Calculated properties

Ba4PdCu [P2/m] / r2SCAN+rVV10 / average Bader volume per Ba atom 45.8 Å3 / average Bader volume per Pd atom 43.1 Å3 / average Bader volume per Cu atom 42.1 Å3